DFT results

Compound  Space group  Functional  Remark  Highest optical phonon frequency at Γ [cm-1]
LaAu2B2C  I4/mmm  r²SCAN  without LO-TO splitting  1394